DFT results

- trivanadium tetrasulfide [#176], (112̄0) surface plane, terminated by a half-occupied layer of S, with V beneath: r2SCAN meta-GGA shift of the outer S atoms toward the vacuum, relative to the slab midplane 0.08 Å
- Pr3Ag4Sn4 [Immm], (001) surface, ending in half a plane of Pr over PrSn2: r2SCAN meta-GGA electron work function 2.7 eV
- manganese thiophosphate [#12], (112̄) surface plane, terminated by S (out of PS), with S, Mn, P (out of PS) and S beneath, from the bulk band edges: HSE06 hybrid DFT ionization potential (IP) 6.5 eV
- Cu2InAlTe4 [I-4], (101) surface, ending in Cu over Te, from the bulk band edges: r2SCAN+rVV10 E_vac − E_CBM 3.9 eV
- diamond cubic elemental silicon, pair made of a Te substitutional and a C interstitial (Te_Si–Cᵢ): r2SCAN meta-GGA (remark: the host may rearrange around Te_Si–C_i(0)) pair binding energy (Te_Si× + Cᵢ× → (Te_Si-Cᵢ)×, > 0 is attractive) 1.43 eV
- magnesium zinc telluride MgZnTe₂ [#122], Mg self-interstitial (Mgᵢ): HSE06 hybrid DFT (+2/+1) defect level above the top of the valence band 2.06 eV, (+2/+1) defect level below the bottom of the conduction band 0.73 eV
- tetragonal YC2 [I4/mmm], (110) surface, ending in YC2 over YC2: r2SCAN meta-GGA electron work function 2.4 eV
- Cu2GaBS4 [I-4], N on S's site: r2SCAN with HSE06 band edges (remark: further charges may be stable) N_unpaired (q = 0) 1, N_unpaired (q = -1) 0.00